Zn2CdMg3Se6 (space group P3m1, No. 156) (shear strain of +1.12% between the [1-100] and [0001] directions) was studied in PBE (remark: doubtful), where its static k value equals 9.2.
Within PBE, orthorhombic NiGe (space group Pnma, No. 62) (at a pressure of 6 GPa) is found to have an electronic DOS in a window of about ±0.2 eV centered on the Fermi energy of 0.273 states/eV per atom.
Within PBEsol, a two-dimensional structure of HfS2 (-1.5% in-plane biaxial strain) is found to have an energy difference ΔE with respect to the unstrained lattice of 5.497 meV/atom and an avg. in-plane σ2D (tension > 0) of -1.657 N/m.
Within HSE06@PBE, PbZnO2 (space group P4mm, No. 99) (uniaxial strain ∥ [100]: +1%) is found to have a computed energy gap of 2.78 eV.
TaW3Si5 (space group Cm, No. 8) was studied in MACE-MPA-0 (machine-learned potential), where its ΔEf equals -0.24 eV/atom.
ordered Hf0.25Ti0.75Si (space group P21/m, No. 11) (uniaxial strain ∥ [100]: -0.75%) was studied in r2SCAN, where its cell parameter a equals 5.021 Å, its unit-cell edge length b equals 3.672 Å, its c lattice constant equals 13.25 Å, its D_calc equals 5.904 g cm⁻³, its mean nearest-neighbour distance equals 2.497 Å and its d_min(Ti–first shell) equals 2.563 Å.
AlNO4 (space group I-4, No. 82) was studied in PBEsol, where its VRH shear modulus G equals 27.18 GPa, its VRH Young's modulus equals 69.29 GPa, its elastic modulus C11 equals 100.5 GPa, its elastic modulus C12 equals 10.95 GPa and its elastic modulus C13 equals 43.16 GPa.
Within LAK, a two-dimensional structure of TiHfAs2Br2 (+2% in-plane biaxial strain) is found to have a computed energy gap of 1.78 eV.
Within EAM (force field), NiPdCoFe (space group Pmmm, No. 47) (uniaxial strain ∥ [010]: -1.5%) is found to have an energy difference ΔE with respect to the unstrained lattice of 0.601 meV/atom and an axial stress under uniaxial loading (tensile positive) of -0.979 GPa.
Si2CGe (space group Pmn21, No. 31) was studied in r2SCAN, where its electronic DOS in a window of about ±0.2 eV centered on the Fermi energy equals 0.092 states/eV per atom.
ScInO3 (space group R-3c) was studied in PBEsol, where its me* equals 0.34 m₀.
Within rVV10, HfC (space group P3m1, No. 156) is found to have an electronic DOS in a window of about ±0.2 eV centered on the Fermi energy of 0.361 states/eV per atom.
Within PBEsol, FeCrB8 (space group P2/m, No. 10) (+1.2% equibiaxial strain in (001)) is found to have a cell parameter a of 4.637 Å, a unit-cell edge length b of 2.958 Å, a c lattice constant of 5.337 Å, a D_calc of 4.407 g cm⁻³, a mean nearest-neighbour distance of 1.774 Å and a d_min(B–first shell) of 1.702 Å.
C (space group Fd-3m) was studied in GW (G0W0@PBE), where its computed energy gap equals 5.55 eV. In the lab, it shows a band gap of 5.6 eV (diamond).
PbZrSrBaO6 (space group Pmmm, No. 47) (with the lattice vectors of BaSrZrTiO6) was studied in rVV10+U, where its computed min. direct gap equals 2.766 eV.
Within rVV10, PbSi3C3Sn (space group P3m1, No. 156) (shear strain of +4.5% between the [1-100] and [0001] directions) is found to have an electronic DOS in a window of about ±0.2 eV centered on the Fermi energy of 0.204 states/eV per atom, an energy difference ΔE with respect to the unstrained lattice of -1.110 meV/atom and a σ_shear of -0.220 GPa.
Within optB86b-vdW, cubic CsSnBr3 (space group Pm-3m) (+1% biaxial strain in the (110) plane) is found to have a hole eff. mass (directional harmonic avg.) of 0.064 m₀.
Within r2SCAN, In5B2N7 (space group R3m, No. 160) is found to have a me* of 0.07 m₀.
Within LDA, hcp Al (space group P63/mmc, No. 194) (hexagonal close-packed starting structure) is found to have an elastic modulus C13 of 59.11 GPa, an elastic modulus C33 of 121.7 GPa, an elastic modulus C44 of 13.08 GPa, a total-energy difference E − E_P63/mmc of 18.92 meV/atom, a polycrystalline Poisson's ratio ν (Hill average) of 0.377 and a longitudinal wave speed cL in a polycrystal of 6.256 km s⁻¹. As measured, Al (Fm-3m) has a Poisson's ratio of 0.35 (refined aluminium) and a longitudinal speed of sound of 6350 m/s (ultrasonic).
Ca2AuAs (space group Fm-3m) (+3% biaxial strain in the (110) plane) was studied in PBE, where its volume equals 25.1 Å³ per atom.
Within PBEsol+D3, Al2PSb (space group P3m1) (-1.5% uniaxial strain along [11-20]) is found to have an energy difference ΔE with respect to the unstrained lattice of 1.793 meV/atom and an axial stress under uniaxial loading (tensile positive) of -1.470 GPa.
SrHfO3 (space group Imma) (+3% biaxial strain in the (001) plane, other dimensions held) was studied in WC (remark: doubtful), where its hole eff. mass (directional harmonic avg.) equals 2.117 m₀.
Within HSEsol, Al8P3NAs4 (space group R3m, No. 160) is found to have a computed energy gap of 0.34 eV.
Al2MgCGe (space group P3m1, No. 156) (uniaxial strain ∥ [0001]: -1.2%) was studied in PBE, where its electronic DOS in a window of about ±0.2 eV centered on the Fermi energy equals 0.187 states/eV per atom, its energy difference ΔE with respect to the unstrained lattice equals 0.659 meV/atom and its axial stress under uniaxial loading (tensile positive) equals -1.183 GPa.
wurtzite ZnO (space group P63mc) was studied in PBE+D3(BJ), where its VRH shear modulus G equals 39.37 GPa, its VRH Young's modulus equals 107.6 GPa, its elastic modulus C11 equals 188.3 GPa, its elastic modulus C12 equals 114.7 GPa and its elastic modulus C13 equals 94.31 GPa. As measured, ZnO (P63mc) has a shear modulus of 45 GPa (hexagonal, polycrystal, 293 K), a Young's modulus of 127 GPa (ceramic, 298 K, extrapolated to zero porosity), a C11 of 207 GPa (hexagonal, single crystal, 293 K, ultrasonic), a C12 of 117.7 GPa (wurtzite, 298 K) and a C13 of 105.1 GPa (zincite, single crystal, 298 K).
NbHfN2 (space group P-6m2, No. 187) was studied in PBEsol, where its ΔEf equals -1.55 eV/atom.
Within CHGNet 0.3.0 (machine-learned potential), a two-dimensional structure of PdTa2S6 (+1.6% in-plane biaxial strain) is found to have an energy difference ΔE with respect to the unstrained lattice of 3.422 meV/atom and an avg. in-plane σ2D (tension > 0) of 1.007 N/m.
Within LDA, TiSnS4 (space group I-4) (-3% uniaxial strain along [001]) (remark: without LO-TO splitting) is found to have a highest-frequency Γ mode without LO–TO splitting of 435 cm⁻¹.
tetragonal BaTiO3 (space group P4mm) was studied in LDA (remark: doubtful), where its hole eff. mass (directional harmonic avg.) equals 1.099 m₀.
Within r2SCAN, Cd3TeS2 (space group Cmc21, No. 36) (uniaxial strain ∥ [100]: +3.6%) is found to have an energy difference ΔE with respect to the unstrained lattice of 4.677 meV/atom and an axial stress under uniaxial loading (tensile positive) of 1.523 GPa.
Within PBE+U, Mn3SrRb4F12 (space group R-3m, No. 166) is found to have a net magnetic moment μ of 0.25 μB per atom.
Within PBE, a sheet of SnGeSe4 is found to have an electron affinity (EA) of 5.44 eV.